Task: estimate the WC result for a neutral O vacancy (site 2 of 4) in LiNiP2O7 [C2] (33-atom cell).
Answer: density of states within about 0.4 eV of the Fermi level 0.309 states/eV per atom, spin polarisation near the Fermi level -63.92 %, net spin moment of the cell 4.985 μB and largest spin moment on one atom 1.675 μB

Q: What does GGA-PBE give for cubic NbTa₃C₄ [Pm3̄m, #221] (remark: doubtful: the k-mesh, or the interpolation on it, may be too coarse)?
A: The density of states within about 0.4 eV of the Fermi level is 0.332 states/eV per atom.

Q: What does GGA-PBE give for a (111) film of Au (about 7 Å thick, with Pt for the outermost Au) (remark: doubtful)?
A: The work function is 5.87 eV.

Q: What does GGA-PBE give for a (001) slab of monoclinic ZrS₂ [P2₁/c, #14] (slab thickness = 6.2 Å)?
A: The calculated smallest direct gap is 1.230 eV.

Task: estimate the GGA-PBE result for a neutral Te vacancy defect (site 1 of 3) in a sheet of PtSeTe (36-atom supercell, elemental reference states).
Answer: formation energy 1.89 eV

Q: What does r²SCAN give for Cu at the Zn position in monoclinic ZnMg₃O₄ [P2/m, #10] (substituted fraction x = 1/4)?
A: The lattice constant a is 5.155 Å, the lattice constant b is 2.992 Å, the lattice constant c is 9.911 Å, the mean distance from the doped site to its 6 nearest neighbours is 2.126 Å and the change in volume per atom is -0.111 %.

Q: What does HSE give for Bi at the Se position in rhombohedral Zn₂SeTe [R3m, #160] (25% Bi doping)?
A: The calculated gap between filled and empty levels is 0.000 eV.

Task: estimate the GGA-PBE result for a neutral Cs vacancy defect in orthorhombic CsBC₇ [Amm2, #38] (36-atom supercell, elemental reference states) (remark: doubtful: it includes the strain energy of another functional's geometry).
Answer: formation energy 1.58 eV

Task: estimate the GGA-PBEsol result for a (101̄1) slab of rhombohedral Sn₄As₃ [R3̄m, #166] (slab thickness = 3.5 Å).
Answer: calculated band gap 0.00 eV
Experimentally, bulk Sn4As3 (laitakarite type, R-3m) has a band gap of 0 eV (a metal, no gap).

Q: What does GGA-PBEsol give for orthorhombic Rb₄PCl [Pmn2₁, #31]?
A: The shear modulus (Hill average) is 3.59 GPa and the Young's modulus (Hill average) is 9.51 GPa.

Task: estimate the r²SCAN result for a (112̄0) slab of trigonal Sn₂CuCoNb₂ [P3m1, #156] (slab thickness = 4.3 Å).
Answer: density of states within about 0.2 eV of the Fermi level 0.900 states/eV per atom

Task: estimate the PET-MAD-S 1.6 (machine-learned potential) result for W2NbMoGe2Si6 [Pm].
Answer: bulk modulus 178 GPa

Task: estimate the PBE+D3(BJ) result for a 2D form of rhombohedral BiSbTe₃ [R3m, #160] (layer count 2).
Answer: mean distance to the nearest neighbour 3.056 Å, height between the outermost atoms 17.57 Å and mean spacing of the layers 10.11 Å

Q: What does GGA-PBE give for rhombohedral CuNa₃O₂ [R3̄c, #167]?
A: The volume is 15.2 Å³/atom.

Task: estimate the LDA result for a 2D form of rhombohedral TaS₂ [R3̄m, #166] (layer count 4).
Answer: density of states within about 0.2 eV of the Fermi level 0.489 states/eV per atom

Task: estimate the Stillinger-Weber (force field) result for rhombohedral Zn₃Cd₂S₃Te₂ [R3m, #160].
Answer: shear modulus (Hill average) 33.15 GPa, Young's modulus (Hill average) 87.39 GPa, elastic constant C11 140.3 GPa, elastic constant C12 66.00 GPa, elastic constant C13 49.97 GPa and elastic constant C33 115.4 GPa

Q: What does r²SCAN give for a (112̄0) slab of rhombohedral YNaS₂ [R3̄m, #166] (slab thickness = 5.9 Å)?
A: The ionization potential is 4.71 eV.

Task: estimate the GGA-PBEsol result for B at the C position (site 2 of 2) in 4H-SiC (substituted fraction x = 1/16).
Answer: lattice constant a 3.086 Å, lattice constant c 10.16 Å, mean distance from the doped site to its 4 nearest neighbours 1.945 Å and change in volume per atom 1.359 %

Q: What does GGA-PBEsol give for a (110) slab of cubic AlPdLi₂ [F4̄3m, #216] (slab thickness = 4.3 Å) (remark: doubtful: it includes the strain energy of another functional's geometry)?
A: The surface energy is 0.93 J/m2.

Q: What does GGA-PBE give for half-Heusler BiPtLa [F4̄3m, #216]?
A: The highest zone-centre vibration of the computed cell is 141.4 cm⁻¹.

Q: What does GGA-PBE give for the (110) surface of chalcopyrite CuGaSe2 [I-42d] (17.7 Å film)?
A: The electron affinity is 4.25 eV.
As measured, CuGaSe2 (I-42d) has an electron affinity of 4 eV.

Q: What does GGA-PBE give for BaLu2Zr [P-6m2] (remark: doubtful: it includes the strain energy of another functional's geometry)?
A: The formation energy is 0.22 eV/atom.

Q: What does MEAM (force field) give for a (001) slab of orthorhombic Ni₂Fe₃ [Immm, #71] (slab thickness = 13.3 Å)?
A: The surface energy is 2.19 J/m2.

Task: estimate the revTPSS result for rhombohedral VNbCO [R3m, #160].
Answer: density of states within about 0.4 eV of the Fermi level 0.467 states/eV per atom